Computed values

Within r²SCAN, ScMgIr2 (P4/mmm) (remark: +0.13 eV and +0.55 eV on other faces) is found to have an adsorption energy of H2O relative to that of NH3 at the r²SCAN level of 0.096 eV.